gas-phase ion-pair formation e⁻ + InMe2(acac) → InMe2⁺ + acac⁻ + e⁻, acac: acetylacetonato
functional: PBE0-D3(BJ)//ωB97X-D3(BJ)
remark: not checked against measurements
thermochemical threshold energy at 0 K: 7.10 eV

gas-phase ion-pair formation e⁻ + HCOOMe → OCH3⁻ + HCO⁺ + e⁻, parent molecule: methyl formate
functional: B2GP-PLYP-D3(BJ)//ωB97X-D3(BJ)
remark: not checked against measurements
thermochemical threshold energy at 0 K: 10.87 eV

the gas-phase dissociative electron attachment e⁻ + HfI3 → HfI2⁻ + I
functional: PBE0-D3(BJ)//ωB97X-D3(BJ)
remark: not checked against measurements; includes a large, rough spin-orbit shift
thermochemical threshold energy at 0 K: 2.35 eV

gas-phase ion-pair formation e⁻ + BEt2 → BEt⁺ (rearranged) + C2H5⁻ + e⁻
functional: r2SCAN-D4//ωB97X-D3(BJ)
remark: not checked against measurements
thermochemical threshold energy at 0 K: 11.70 eV